bixbyite In2O3 (Ia-3), Ir on In's site, charge +3, spin 3/2, on the In site with 6 O at a mean 2.18 Å, about S6 symmetry, nucleus: In with 6 O at 2.12 to 2.26 Å, 6.12 Å from the atom with the most spin, mean of 6 alike; hybrid DFT (HSE06) (remark: the isotropic part lacks core polarization); principal ¹¹⁵In hyperfine coupling constant of smallest magnitude -1.87 MHz; principal ¹¹⁵In hyperfine coupling constant of intermediate magnitude -2.17 MHz; principal ¹¹⁵In hyperfine coupling constant of largest magnitude -2.21 MHz